Calculations on thermal ALD of RuAl on Al-terminated RuAl(100) from RuCp2, then AlH(CH3)2 (doses: 10 Pa for 2 s then 100 Pa for 10 s, with 5 s purges) with a mean-field microkinetic model on optB88-vdW//rev-vdW-DF2 (worse than guessing on published processes) (remark: this model missed its lab check; the model has no sink for the precursor's carbon, so any that stays limits growth; the cycles deposit an excess of the co-reactant's metal, with solid Al4C3 favoured; the co-reactant alone keeps depositing its own metal) yield a net GPC (Al, 300 °C) of 5.1 atoms/nm² and a net GPC (Ru, 300 °C) of 0.058 atoms/nm².
Calculations on thermal ALD of TiAl on Al-terminated γ-TiAl(110) using sequential pulses of Ti(CH₃)Cl₃, Al(CH₃)₃ and H₂ (doses: 10 Pa for 2 s then 100 Pa for 10 s then 100 Pa for 10 s, with 5 s purges) with a mean-field microkinetic model on r2SCAN+rVV10//rev-vdW-DF2 (worse than guessing on published processes) (remark: this model missed its lab check; growth from the precursor alone may be false; the model has no sink for the precursor's carbon, so any that stays limits growth; saturation is unsure, as dense layers rebuild the surface; the slab's lower magnetic state isn't used; no growth of TiAl, with solid C favoured; that may be false, as this functional puts deposition too far uphill; the precursor alone deposits more if its residues can form a compound; not yet steady) yield a net GPC (Al, 300 °C) of 0.00 atoms/nm² and a net GPC (Ti, 300 °C) of 0.00 atoms/nm².
Calculations on thermal ALD of Al₃Ti on Al-terminated Al₃Ti(110) using Ti(C₆H₆)₂, AlCl₃ and H₂ in sequence (doses: 10 Pa for 2 s then 100 Pa for 10 s then 100 Pa for 10 s, with 5 s purges) with a mean-field microkinetic model on RPBE//rev-vdW-DF2 (worse than guessing on published processes) (remark: this model missed its lab check; the model has no sink for the precursor's carbon, so any that stays limits growth; saturation is unsure, as dense layers rebuild the surface; etching; that may be false, as this functional puts deposition too far uphill; the amount may depend on the film's assumed reach) yield a net GPC (Al, 300 °C) of -11 atoms/nm², a net GPC (Ti, 300 °C) of -3.8 atoms/nm², a net GPC (Al, 400 °C) of -11 atoms/nm² and a net GPC (Ti, 400 °C) of -3.8 atoms/nm².
Calculations on thermal ALD of CoAl on Al/Co-terminated CoAl(110) from Co(EtCp)2, then Al(N(CH3)2)3, then H2 (doses: 10 Pa for 2 s then 100 Pa for 10 s then 100 Pa for 10 s, with 5 s purges) with a mean-field microkinetic model on optB88-vdW//rev-vdW-DF2 (worse than guessing on published processes) (remark: this model missed its lab check; the model has no sink for the precursor's carbon, so any that stays limits growth; the cycles deposit an excess of the co-reactant's metal, with solid Al4C3 favoured) yield a net GPC (Al, 400 °C) of 1.6 atoms/nm² and a net GPC (Co, 400 °C) of 0.067 atoms/nm².